Computed values

interstitial hydrogen in amorphous indium gallium zinc oxide (In:Ga:Zn = 2:1:3) (site mean) was studied in HISS (remark: a learned potential made the glass; leaves out levels buried in the valence band, so may be too shallow), where its occupied KS level of H measured from the conduction-band minimum, q = -1 equals -2.56 eV.
H interstitial in an amorphous In-Ga mixed oxide (In:Ga = 1:2 by moles of metal) (3-site average, local environment 2 In + 1 Ga) was studied in DFT-HSE06 (remark: a learned potential made the glass; probably too shallow; leaves out levels buried in the valence band), where its occupied KS level of H measured from the conduction-band minimum, q = -1 equals -2.50 eV.
Within DFT-HSE06, H_i in amorphous InGaZnO<sub>4</sub> with a low mass density of 5.24 g/cm³ (4-site average, local environment 1 In + 1 Zn) (remark: a learned potential made the glass; probably too shallow; leaves out levels buried in the valence band) is found to have an occupied KS level of H measured from the conduction-band minimum, q = -1 of -1.93 eV.
Within HISS, interstitial hydrogen in amorphous indium gallium zinc oxide (In:Ga:Zn = 3:1:1) (site mean) (remark: a learned potential made the glass; leaves out levels buried in the valence band, so may be too shallow) is found to have an occupied KS level of H measured from the conduction-band minimum, q = -1 of -2.56 eV.
H interstitial in an amorphous Ga-Zn mixed oxide (Ga:Zn = 1:2 by moles of metal) (site mean) was studied in HISS (remark: a learned potential made the glass; leaves out levels buried in the valence band, so may be too shallow), where its occupied KS level of H measured from the conduction-band minimum, q = -1 equals -3.14 eV.
H interstitial in an amorphous In-Ga mixed oxide (In:Ga = 2:1 by moles of metal) (site mean) was studied in DFT-HSE06 (remark: a learned potential made the glass; probably too shallow; leaves out levels buried in the valence band, so may be too shallow), where its occupied KS level of H measured from the conduction-band minimum, q = -1 equals -1.92 eV.
Within HSE06 (relaxed in HSE06), H interstitial in an amorphous In-Zn mixed oxide (In:Zn = 1:2 by moles of metal) (site mean) (remark: a learned potential made the glass; probably too shallow; leaves out levels buried in the valence band, so may be too shallow; some of its traps are shallow in r2SCAN, and may ionise in a larger cell) is found to have an occupied KS level of H measured from the conduction-band minimum, q = -1 of -1.64 eV.
Within DFT-HSE06, interstitial hydrogen in amorphous indium gallium zinc oxide (In:Ga:Zn = 2:2:1) (average over 8 sites with 2 In around the site) (remark: a learned potential made the glass; probably too shallow; leaves out levels buried in the valence band) is found to have an occupied KS level of H measured from the conduction-band minimum, q = -1 of -2.09 eV.
interstitial hydrogen in amorphous indium gallium zinc oxide (In:Ga:Zn = 1:1:2) (site mean) was studied in DD-PBE0 (remark: a learned potential made the glass; leaves out levels buried in the valence band, so may be too shallow), where its occupied KS level of H measured from the conduction-band minimum, q = -1 equals -2.95 eV.
interstitial hydrogen in amorphous indium gallium zinc oxide (In:Ga:Zn = 3:1:2) (site mean) was studied in DFT-HSE06 (remark: a learned potential made the glass; probably too shallow; leaves out levels buried in the valence band, so may be too shallow), where its occupied KS level of H measured from the conduction-band minimum, q = -1 equals -1.82 eV.
interstitial H in amorphous Ga-Zn oxide (Ga:Zn = 1:5) (mean over 3 sites with 1 Zn around the site) was studied in DFT-HSE06 (remark: a learned potential made the glass; probably too shallow; leaves out levels buried in the valence band), where its occupied KS level of H measured from the conduction-band minimum, q = -1 equals -2.28 eV.
Within DFT-HSE06, H interstitial in an amorphous In-Ga mixed oxide (In:Ga = 3:1 by moles of metal) (average over 18 sites with 2 In around the site) (remark: a learned potential made the glass; probably too shallow; leaves out levels buried in the valence band; some of its traps are shallow in r2SCAN, and may ionise in a larger cell) is found to have an occupied KS level of H measured from the conduction-band minimum, q = -1 of -1.70 eV.